Simulation summary

loss of H⁺ and H2O from the neutral complex [Hf(C2O4)(OH)2(H2O)3] to form [Hf(C2O4)(OH)3(H2O)]⁻ in water, ligand, in any protonation state: oxalate by PBE0-D3(BJ)/SMD//B3LYP-D4 with no outer waters and a literature proton hydration energy (remark: the same calculation in ωB97M-V/SMD missed its lab check; the method's mean absolute error on like measurements is 4.1 log units) => negative base-10 logarithm of the acid dissociation constant at 25 °C 2.4
amorphous 4:2:3 indium-gallium-zinc oxide, O atom (bonded to 1 In and 2 Zn; 3.35 Å from the defect) at an O vacancy holding one H (charge +1; as H on metal; the missing O was bonded to 3 In; nearest metals In at 2.1 Å, In at 2.2 Å, In at 2.4 Å, In at 3.1 Å and In at 3.2 Å) by LAK on r2SCAN geometries (remark: such values missed their lab check; a learned potential made the glass) => ¹⁷O quadrupole coupling constant (C_Q) 5.41 MHz
gas-phase dissociative electron attachment e⁻ + Al(CH2SiMe3)Cl2 → AlCl2 + CH2SiMe3⁻ by r2SCAN-D4//ωB97X-D3(BJ) (remark: not checked against measurements) => thermodynamic threshold energy at 0 K 2.70 eV
Si(001)-(2×1) with SB steps having rebonded edges and H passivation away from the reaction site, reaction PH3(g) → PH2* + H* (dissociative adsorption; PH2 goes to the Si atom and H to the Ge atom) at two neighbouring rebonded atoms at a step's foot (bare Si and bare Ge), 4.73 nm² cell by r2SCAN+rVV10 => d(P–Si) at the TS (bond formed) 2.26 angstrom, d(H–Ge) at the TS (bond formed) 1.95 angstrom, transition-state interatomic distance of the P–H bond broken in the reaction 1.65 angstrom, minimum possible magnitude of the imaginary frequency at the saddle point 681 1/cm
fluorite-type CoSi2 in Fm-3m by r2SCAN meta-GGA (remark: not checked against measurements) => electron-phonon coupling constant λ 0.388, transport electron-phonon coupling constant λtr 0.373, Allen-Dynes logarithmic average phonon frequency 27.4 meV
amorphous MoO3 with 4.1 × 10¹⁴ OH/cm² (model of Mo native oxide), reaction C3H9OSi* + H* → C3H10OSi at a full inhibitor layer of (dimethylamino)trimethylsilane (bound by SiMe3(NMe2) + H* → SiC3H9* + C2H7N; 2.7 per nm²), 1.46 nm² cell by transition-state theory on r2SCAN+rVV10 (remark: this method missed its lab check on layers' densities and losses; an approximate top, which may be no true saddle; one patch of a glass that a learned potential made; with estimated vibrations) => Arrhenius Ea of the forward reaction at 250 °C 1.13 eV, base-10 logarithm of the forward frequency factor in s⁻¹ at 250 °C 13.5, log10 k_fwd (k_fwd in s⁻¹) at 250 °C 2.6, log10(k_−1/s⁻¹) for the reverse step at 250 °C 7.4
clean (110) surface of RuAl, surface Ru atom (bonded to H, 6 Al and 4 Ru; level with the adsorbate-free surface's top heavy atom; one of 2 alike) beside intact adsorbed HNEt2, coverage 1.00 per nm² by RPBE ΔSCF on r2SCAN+rVV10 geometries (remark: its lab check passed, but had no case like this) => Ru 3d5/2 relative binding energy (substrate line set to zero) -0.13 eV
non-crystalline Ga-Zn oxide of metal composition Ga:Zn = 5:1, O atom (bonded to 3 Ga at 1.86 to 1.92 Å) (the 3rd highest in coupling of 3 such), defect-free, quenched sample 2 by r2SCAN with semicore states (remark: such values missed their lab check; a learned potential made the glass) => ¹⁷O quadrupole coupling constant (C_Q) 5.04 MHz